Calculated properties

| Formula | Space group | Functional | Result |
|---|---|---|---|
| trigonal intermetallic NiPt3Al6 | P3m1 | r2SCAN meta-GGA | D_calc 8.70 g/cm3; signed distance to the hull of all other phases (positive above) 9 meV atom⁻¹; cohesive energy of the solid 5.29 eV atom⁻¹; electronic density of states at the Fermi level N(EF) 0.18 per eV per atom |
| hexagonal titanium oxide Ti3O | P6/mmm | r2SCAN meta-GGA | D_calc 4.89 g/cm3; cohesive energy of the solid 5.71 eV atom⁻¹; electronic density of states at the Fermi level N(EF) 0.054 per eV per atom |
| rhombohedral B6 Ba6 Na1 Nb1 O18 | R-3 | r2SCAN+rVV10 | D_calc 4.83 g/cm3; signed distance to the hull of all other phases (positive above) 32 meV atom⁻¹; cohesive energy of the solid 6.43 eV atom⁻¹ |
| Na2Ga2ThSi3O12 | I41/acd | r2SCAN meta-GGA | D_calc 5.29 g/cm3; signed distance to the hull of all other phases (positive above) 76 meV atom⁻¹; cohesive energy of the solid 5.88 eV atom⁻¹ |